First-principles data

r2SCAN with semicore states predicts that an O atom (bonded to 2 In, 1 Ga and 1 Zn at 1.96 to 2.23 Å) in amorphous In-Ga-Zn-O (In:Ga:Zn = 1:4:1) (defect-free quenched configuration #8) (remark: such values missed their lab check; a learned potential made the glass) has a quadrupole coupling C_Q of ¹⁷O of 2.04 MHz.